Simulation summary

* Ga4Cr2O9 (space group P-3c1): r²SCAN+U dNN(Ga–O) 1.92 Å, dNN(Cr–O) 1.97 Å
* Zr2BiP (space group R3m): r²SCAN volume 22.0 A^3/atom
* CuZn2Ga (space group Pmmn): r²SCAN per-atom electron population of the occupied Ga(4p) states 3.1, EF-referenced center of mass of the occupied Ga 4p partial DOS -4.15 eV
* Ca2NiAtO6 (space group P21/c): r²SCAN+U mean Ca Bader volume 11.6 Å3, mean Ni Bader volume 8.7 Å3, mean At Bader volume 12.8 Å3, mean O Bader volume 13.4 Å3
* GaCrS3 (space group C2/c): r²SCAN Vzz(Ga) 4.14 ×10²¹ V/m², Ga quadrupolar asymmetry parameter ηQ 0.71, Ga quadrupolar coupling magnitude 17.1 MHz, highest Ga NQR frequency 9.24 MHz
* Ce2NiS4 (space group P21/m): r²SCAN Vzz(Ni) -7.31 ×10²¹ V/m², Ni quadrupolar asymmetry parameter ηQ 0.41, Ni quadrupolar coupling magnitude 28.6 MHz, highest Ni NQR frequency 14.7 MHz
* FeCo2Pt6 (space group Fmmm): r²SCAN shear modulus 94.1 GPa, E-modulus 249 GPa, ν 0.32, mass density 17.5 g/cm^3, hydrostatic bulk modulus 235 GPa, universal anisotropy index (5G_V/GR + KV/KR − 6) 0.78
* C12H18N2S4 (space group P21/c): r²SCAN+rVV10 effective mass of electrons 5.80 mₑ
* NdSmO2(O2) (space group Cm): r²SCAN (remark: 4f levels left out) computed direct band gap 4.38 eV
* AuBe (space group P213): r²SCAN Vzz(Be) -0.15 ×10²¹ V/m², Be quadrupolar asymmetry parameter ηQ 0.00, Be quadrupolar coupling magnitude 0.189 MHz, highest Be NQR frequency 0.095 MHz
* CaLuCuSe2S (space group Cmcm): r²SCAN mean Ca Bader volume 14.1 Å3, mean Lu Bader volume 13.8 Å3, mean Cu Bader volume 13.4 Å3, mean Se Bader volume 30.8 Å3, mean S Bader volume 25.4 Å3
* SrTeO3·H2O (space group P21/c): r²SCAN+rVV10 mean Sr Bader volume 17.0 Å3, mean H Bader volume 1.6 Å3, mean Te Bader volume 20.6 Å3, mean O Bader volume 16.8 Å3
* MnPt3O6 (space group Cmmm): r²SCAN+U effective mass of electrons 2.60 mₑ
* Ba3Mg2PuO9 (space group P-3m1): r²SCAN absolute local spin moment on Pu including SOC 1.07 μB, net spin moment μS from a spin-orbit calculation 1.00 μB per formula unit
* YNi2RhGa4 (space group R-3m): r²SCAN CIELAB lightness 75, a* value 2, color parameter b* 2, CIELAB chroma 3
* Ca3Al8 (space group Immm): r²SCAN optical dielectric constant (real part, 633 nm) -0.55, absorptive part ε2 of the complex permittivity for 633 nm light 23
* La5NiTe2 (space group Pbam): r²SCAN site-averaged Ni spin moment (incl. induced contributions) 1.62 μB
* La4Rh3 (space group I-43d): r²SCAN Vzz(La) -4.95 ×10²¹ V/m², La quadrupolar asymmetry parameter ηQ 0.00, La quadrupolar coupling magnitude 24.7 MHz, highest La NQR frequency 5.28 MHz, Vzz(Rh) -12.1 ×10²¹ V/m², Rh quadrupolar asymmetry parameter ηQ 0.00
* Y2Al2GeSi (space group Amm2): r²SCAN enthalpy of formation -0.70 eV/atom
* C5H8N2O5 (space group P-1): r²SCAN+rVV10 11 component of the elastic stiffness tensor in Voigt notation 34.4 GPa, 12 component of the elastic stiffness tensor in Voigt notation 19.7 GPa, 13 component of the elastic stiffness tensor in Voigt notation 9.7 GPa, 22 component of the elastic stiffness tensor in Voigt notation 106 GPa, 23 component of the elastic stiffness tensor in Voigt notation 9.8 GPa, 33 component of the elastic stiffness tensor in Voigt notation 24.5 GPa
* ordered Cs0.75Rb0.25Au (space group Pmmm): r²SCAN valence-band separation Ev1 − Ev2 0.89 eV
* ScTi5C6 (space group C2/m): r²SCAN hyperbolic window width 0.00 eV, average interband ε₂ between 800 and 2500 nm 29
* Tl2ZnGeTe4 (space group I-42m): r²SCAN+rVV10 shear modulus 15.8 GPa, E-modulus 40.2 GPa, ν 0.27, mass density 7.21 g/cm^3, hydrostatic bulk modulus 28.5 GPa, universal anisotropy index (5G_V/GR + KV/KR − 6) 0.29
* Li2SrUCl8 (space group Cmmm): r²SCAN+U density of states effective mass for electrons 9.5 mₑ, effective conduction band density of states (300 K) 7.3e+20 cm^-3, spacing of the two lowest conduction bands in the spin channel of the CBM 0.05 eV, spin splitting between the conduction band edges 0.87 eV, hole DOS mass mdh 20 mₑ, valence band effective density of states Nv at 300 K 2.2e+21 cm^-3
* K3Ni2O4 (space group P21/m): HSE06 computed direct band gap 2.29 eV
* SrPd2B2C (space group I4/mmm): r²SCAN electronic density of states at the Fermi level N(EF) 0.25 per eV per atom
* ordered K0.5Na0.25Li0.25I (space group Imma): r²SCAN+rVV10 average K Bader charge 0.82 e, average Na Bader charge 0.87 e, average Li Bader charge 0.92 e, average I Bader charge -0.86 e
* LaPrH2Cl4 (space group P-6m2): r²SCAN+rVV10 volume 22.2 A^3/atom
* C16H17ClO2Sn (space group Cc): r²SCAN+rVV10 Pugh ratio (K/G) 2.32, speed of sound (longitudinal) 3.25 km s⁻¹, transverse sound velocity 1.70 km s⁻¹, vm 1.90 km s⁻¹, ΘD 258 K, minimal lattice thermal conductivity (k_min) 0.77 W m⁻¹ K⁻¹
* Ba3Rh7In2 (space group R-3m): r²SCAN Ba 5d projected DOS at the Fermi level (states/eV per Ba atom) 0.14, Rh 4d projected DOS at the Fermi level (states/eV per Rh atom) 0.48, In 5s projected DOS at the Fermi level (states/eV per In atom) 0.027, In 5p projected DOS at the Fermi level (states/eV per In atom) 0.13
* Sr3In4Ge2 (space group C2/m): r²SCAN shear modulus 25.5 GPa, E-modulus 63.3 GPa, ν 0.24, mass density 5.61 g/cm^3, hydrostatic bulk modulus 38.6 GPa, universal anisotropy index (5G_V/GR + KV/KR − 6) 0.98
* Ti8C3P2N3 (space group P-3m1): r²SCAN maximum ρλ over the transport axes 38.6 ×10⁻¹⁶ Ω m²